DFT results

RPBE gives TiN (space group Fm-3m, No. 225) (in tension along [110], other stresses relaxed) (remark: past the first instability in r2SCAN) a true tensile stress at 30% strain of 48.0 GPa, a true tensile stress at 32.5% strain of 48.1 GPa, a true tensile stress at 35% strain of 48.0 GPa, a true tensile stress at 37.5% strain of 47.6 GPa and a true tensile stress at 40% strain of 47.1 GPa.

GGA-PBEsol predicts that RuAl (space group Pm-3m, No. 221) (under a constant hydrostatic pressure of 8 GPa, in tension along [111], other stresses relaxed, stress and strain counted from the hydrostatic state) has a true tensile stress at 1% strain of 3.59 GPa, a true tensile stress at 2.5% strain of 8.37 GPa, a true tensile stress at 5% strain of 15.0 GPa, a true tensile stress at 7.5% strain of 20.0 GPa, a true tensile stress at 10% strain of 23.7 GPa and a true tensile stress at 12.5% strain of 26.2 GPa.

RPBE predicts that BaTiO3 (space group P4mm, No. 99) (tetragonal perovskite structure, in tension along [001], other stresses relaxed) (remark: in r2SCAN the structure is unstable, or nearly so, even before it's strained) has a true tensile stress at 25% strain of 5.68 GPa, a true tensile stress at 27.5% strain of 6.98 GPa, a true tensile stress at 30% strain of 8.27 GPa, a true tensile stress at 32.5% strain of 9.64 GPa, a true tensile stress at 35% strain of 10.8 GPa and a true tensile stress at 37.5% strain of 11.6 GPa.

RPBE predicts that Mo (space group Im-3m) (in uniaxial strain normal to (100), lateral lattice held) (remark: past the first instability in r2SCAN) has a true tensile stress at 12% strain of 34.9 GPa, a true tensile stress at 15% strain of 38.6 GPa, a true tensile stress at 18% strain of 40.5 GPa, a true tensile stress at 21% strain of 41.2 GPa, a true tensile stress at 24% strain of 41.4 GPa and a true tensile stress at 27% strain of 41.3 GPa.

RPBE gives Ta (space group Im-3m) (under a constant hydrostatic tension of 2 GPa, in tension along [111], other stresses relaxed, stress and strain counted from the hydrostatic state) a true tensile stress at 1% strain of 1.84 GPa, a true tensile stress at 2.5% strain of 4.56 GPa, a true tensile stress at 5% strain of 8.51 GPa, a true tensile stress at 7.5% strain of 10.9 GPa, a true tensile stress at 8.8% strain of 11.3 GPa and a true tensile stress at 9.4% strain of 11.3 GPa.

RPBE predicts that Co (space group P6_3/mmc, No. 194) (under a constant hydrostatic pressure of 8 GPa, in tension along [2-1-10], other stresses relaxed, stress and strain counted from the hydrostatic state) has a true tensile stress at 1% strain of 2.67 GPa, a true tensile stress at 2.5% strain of 6.00 GPa, a true tensile stress at 5% strain of 9.70 GPa, a true tensile stress at 6.2% strain of 10.5 GPa, a true tensile stress at 7.5% strain of 10.6 GPa and a true tensile stress at 8.8% strain of 10.3 GPa.

r2SCAN meta-GGA gives ordered Ga-for-Si substitution (1 per 16 Si sites) in Si (space group Fd-3m, No. 227) (neutral Si15Ga cell of symmetry F-43m, in tension along [111], other stresses relaxed) a true tensile stress at 15% strain of 19.6 GPa, a true tensile stress at 17.5% strain of 20.8 GPa, a true tensile stress at 20% strain of 20.8 GPa and a true tensile stress at 22.5% strain of 20.2 GPa.

r2SCAN meta-GGA gives LiTaO3 (space group R3c, No. 161) (LiNbO3-type structure, in tension along [10-10], other stresses relaxed) a true tensile stress at 1% strain of 2.06 GPa, a true tensile stress at 2.5% strain of 5.02 GPa, a true tensile stress at 5% strain of 9.20 GPa, a true tensile stress at 7.5% strain of 12.3 GPa, a true tensile stress at 8.8% strain of 13.4 GPa and a true tensile stress at 9.5% strain of 13.3 GPa.

r2SCAN meta-GGA predicts that GaP (space group F-43m, No. 216) (in tension along [110], other stresses relaxed) has a true tensile stress at 1% strain of 1.44 GPa, a true tensile stress at 2.5% strain of 3.48 GPa, a true tensile stress at 5% strain of 6.57 GPa, a true tensile stress at 7.5% strain of 9.19 GPa, a true tensile stress at 10% strain of 11.4 GPa and a true tensile stress at 12.5% strain of 13.2 GPa.

r2SCAN meta-GGA gives NiSi (space group Pnma, No. 62) (MnP-type structure, axes b < a < c, in tension along [011], other stresses relaxed) (remark: the structure may change to another form before the highest stress; not well converged with the k-mesh, so an early peak may not be real) a true tensile stress at 8.8% strain of 9.74 GPa, a true tensile stress at 9.4% strain of 9.67 GPa, a true tensile stress at 10% strain of 9.74 GPa, a true tensile stress at 11.2% strain of 10.1 GPa, a true tensile stress at 11.9% strain of 10.4 GPa and a true tensile stress at 12.5% strain of 11.0 GPa.

GGA-PBEsol predicts that GaAs (space group F-43m) (under a constant hydrostatic pressure of 4 GPa, in tension along [100], other stresses relaxed, stress and strain counted from the hydrostatic state) has a true tensile stress at 1% strain of 0.83 GPa, a true tensile stress at 2.5% strain of 2.12 GPa, a true tensile stress at 5% strain of 4.43 GPa, a true tensile stress at 7.5% strain of 6.83 GPa, a true tensile stress at 10% strain of 9.29 GPa and a true tensile stress at 12.5% strain of 11.7 GPa.

GGA-PBEsol predicts that Cu (space group Fm-3m, No. 225) (in tension along [111], other stresses relaxed) has a true tensile stress at 1% strain of 2.32 GPa, a true tensile stress at 2.5% strain of 5.58 GPa, a true tensile stress at 5% strain of 10.5 GPa, a true tensile stress at 7.5% strain of 14.7 GPa and a true tensile stress at 10% strain of 18.1 GPa.

GGA-PBEsol gives AlN (space group P6_3mc, No. 186) (wurtzite structure, in tension along [2-1-13], other stresses relaxed) a true tensile stress at 15% strain of 34.9 GPa, a true tensile stress at 17.5% strain of 38.4 GPa, a true tensile stress at 20% strain of 41.0 GPa, a true tensile stress at 22.5% strain of 41.8 GPa, a true tensile stress at 23.1% strain of 41.7 GPa and a true tensile stress at 23.8% strain of 39.9 GPa.

r2SCAN meta-GGA predicts that Ir (space group Fm-3m, No. 225) (in uniaxial strain normal to (111), lateral lattice held) has a true tensile stress at 1.2% strain of 8.50 GPa, a true tensile stress at 3% strain of 19.5 GPa and a true tensile stress at 6% strain of 33.9 GPa.

GGA-PBEsol gives GaN (space group P6_3mc, No. 186) (wurtzite structure, in uniaxial strain normal to (11-20), lateral lattice held) a true tensile stress at 18% strain of 36.9 GPa, a true tensile stress at 21% strain of 38.5 GPa, a true tensile stress at 24% strain of 39.2 GPa, a true tensile stress at 27% strain of 39.0 GPa and a true tensile stress at 30% strain of 38.1 GPa.

RPBE gives TaN (space group P-6m2, No. 187) (WC-type structure, under a constant hydrostatic tension of 2 GPa, in tension along [2-1-10], other stresses relaxed, stress and strain counted from the hydrostatic state) a true tensile stress at 15% strain of 50.2 GPa, a true tensile stress at 17.5% strain of 53.7 GPa, a true tensile stress at 20% strain of 56.2 GPa, a true tensile stress at 22.5% strain of 57.5 GPa, a true tensile stress at 25% strain of 57.9 GPa and a true tensile stress at 27.5% strain of 57.6 GPa.